DFT results

According to PBE, TiSnS₄ (P2/m) (same cell size and shape as ZrSnS₄) has a calculated band gap of 0.00 eV.
At the rev-vdW-DF2 level, 2H-zinc sulfide (starting from the wurtzite structure) shows a calculated band gap of 1.91 eV. In the lab, ZnS (P63mc) shows a band gap of 3.91 eV (2H, 2 K, gap at Gamma).